orthorhombic O3RhSc [Pnma] was studied in r²SCAN, where its average volume per atom equals 10.4 Å³/atom. MgAu5 [C2/m] was studied in r²SCAN, where its ρ × λ (worst axis) equals 10.9 ×10⁻¹⁶ Ω m². orthorhombic LiO9P3Zn [P2_12_12_1] was studied in r²SCAN, where its minimum P–O interatomic distance equals 1.48 Å, its minimum Li–O interatomic distance equals 2.02 Å and its minimum Zn–O interatomic distance equals 2.06 Å. Within r²SCAN, trigonal IrPdPt [P3m1] is found to have a second-order elastic constant C11 of 427 GPa, a second-order elastic constant C12 of 218 GPa, a second-order elastic constant C13 of 187 GPa, a second-order elastic constant C33 of 437 GPa, a second-order elastic constant C44 of 97.3 GPa and a second-order elastic constant C14 of -27.5 GPa. tetragonal AuSc2Sn [I4/mmm] was studied in r²SCAN, where its Sc 3d projected DOS at the Fermi level (states/eV per Sc atom) equals 0.92, its Au 5d projected DOS at the Fermi level (states/eV per Au atom) equals 0.11, its Sn 5s projected DOS at the Fermi level (states/eV per Sn atom) equals 0.014 and its Sn 5p projected DOS at the Fermi level (states/eV per Sn atom) equals 0.27. Within r2SCAN+rVV10, monoclinic S5SeTa2W [Cm] is found to have a formation energy from the elements of -1.05 eV/atom. tetragonal Ce2GeLaN5 [I4/mcm] was studied in r²SCAN, where its density of states effective mass for electrons equals 10 m_0, its NC (300 K) equals 8.2e+20 cm⁻³, its energy separation to the next conduction band equals 0.02 eV, its hole effective mass mh* equals 0.65 m_0, its valence band DOS mass equals 0.63 m_0 and its hole effective density of states (Nv) at 300 K equals 1.3e+19 cm⁻³. tetragonal GdGeSc [I4/mmm] was studied in r²SCAN, where its minimum Sc–Ge interatomic distance equals 2.89 Å and its minimum Gd–Ge interatomic distance equals 3.09 Å. Within r2SCAN+U, monoclinic Cl6Cs2PuRb [P2_1/c] is found to have an occupied Pu 5f band centre relative to the VBM of -0.54 eV, a number of 3p electrons per chlorine atom in filled states of 5.6 and an occupied Cl 3p band centre relative to the VBM of -2.61 eV. monoclinic BaGe4LaPt4 [Pm] was studied in r²SCAN, where its number of 5d electrons per platinum atom in filled states equals 9.0, its mean energy of the filled platinum 5d states measured from the Fermi level equals -3.69 eV, its number of 4s electrons per germanium atom in filled states equals 1.5, its mean energy of the filled germanium 4s states measured from the Fermi level equals -8.89 eV, its number of 4p electrons per germanium atom in filled states equals 2.9 and its mean energy of the filled germanium 4p states measured from the Fermi level equals -3.56 eV. Within r²SCAN, tetragonal Ag4MgSc3 [P4/mmm] is found to have an unscreened Drude plasma frequency ħω_p of 4.85 eV, a lowest unscreened intraband plasma energy over electric-field directions of 4.76 eV, a lowest volume plasmon energy Ep of 11.01 eV, a −ε1/ε2 at 633 nm of 0.35, a solar absorptance of an opaque sample of 39 % and a visible light transmittance of a 10 nm film of 40 %. tetragonal PaPd6Tl [P4/mmm] was studied in r²SCAN, where its number of 6s electrons per thallium atom in filled states equals 1.4, its mean energy of the filled thallium 6s states measured from the Fermi level equals -7.00 eV, its number of 6p electrons per thallium atom in filled states equals 1.8 and its mean energy of the filled thallium 6p states measured from the Fermi level equals -3.81 eV. triclinic C13H15NO [P-1] was studied in r2SCAN+rVV10, where its mean Bader basin volume V_Bader of C equals 9.0 Å3, its mean Bader basin volume V_Bader of H equals 6.3 Å3, its mean Bader basin volume V_Bader of O equals 18.7 Å3 and its mean Bader basin volume V_Bader of N equals 14.6 Å3. Within r2SCAN+rVV10, trigonal GdIIn [P-3m1] is found to have a net magnetization of 0.00 μB per atom. Within r²SCAN, CaP12Ru4 skutterudite is found to have a Ca 3d projected DOS at the Fermi level (states/eV per Ca atom) of 0.11, a Ru 4d projected DOS at the Fermi level (states/eV per Ru atom) of 0.35 and a P 3p projected DOS at the Fermi level (states/eV per P atom) of 0.15. hexagonal NbRuSn [P-62m] was studied in r²SCAN, where its ε2^inter(0.5 eV) equals 12, its ε2^inter(0.75 eV) equals 29, its ε2^inter(1 eV) equals 16, its ε2^inter(1.25 eV) equals 26, its ε2^inter(1.5 eV) equals 32 and its ε2^inter(2 eV) equals 30. Within r²SCAN, CsAgF2 [Cmcm] is found to have a formation energy from the elements of -2.00 eV/atom. Within r²SCAN, monoclinic IrNb2Ti8 [C2/m] is found to have a ρ × λ (worst axis) of 25.1 ×10⁻¹⁶ Ω m². K2AgGeBr6 [P21/c] was studied in r2SCAN+rVV10, where its density of electronic states at εF equals 0.18 per eV per atom. Within r2SCAN+U, triclinic BaO6SrWY [P-1] is found to have a density of states effective mass for electrons of 1.8 m_0, a NC (300 K) of 6.2e+19 cm⁻³, a gap to the next-higher conduction band in the same spin channel of 0.00 eV, a hole effective mass mh* of 9.0 m_0, a valence band DOS mass of 12 m_0 and a hole effective density of states (Nv) at 300 K of 1.1e+21 cm⁻³. CaSc2Pd2 [P4/mbm] was studied in r²SCAN, where its reflection dip wavelength λ_dip equals 410 nm and its reflectivity at the dip equals 33 %. LaSc5Sb6 [C2/m] was studied in r2SCAN+rVV10, where its D(EF) with spin-orbit interaction equals 0.14 per eV per atom. Within r²SCAN, Tc3Ru [P63/mmc] is found to have a reflection dip wavelength λ_dip of 570 nm and a reflectivity at the dip of 60 %. Within r²SCAN, monoclinic C5Ca4Rh3 [C2/m] is found to have a CIELAB lightness L* of 68, a CIELAB a* (+ red, − green) of 1, a CIELAB b* of 0.00 and a CIELAB chroma of 1.